Computed values

Task: estimate the r2SCAN+rVV10 on r2SCAN geometries result for the recoil ejection of SiHF2 from the surface of H-terminated Si(111) (one H per surface Si) after addition of 1.7 HF per nm² (kick along the outward normal to the group SiHF2 as a whole, which has 1 Si-Si bond to the surface and whose Si lies 0.65 Å below the highest atom, 1.15 nm² cell at 0 K) (remark: the same calculation in r2SCAN missed its lab check on differences between elements' cohesive energies).
Answer: energy to remove a neutral SiHF$_2$ fragment to infinity without any relaxation 3.15 eV